We ran DFT (PBEsol) on Re2RuPtSi2 (Pmn21) and found that its theoretical band gap is 0.0 eV.

When the (11-20) surface of Sn2GeSi (R3m) (8.6 Å film, hydrogen-capped) is calculated with HSE06 hybrid DFT, the theoretical band gap is 1.6 eV.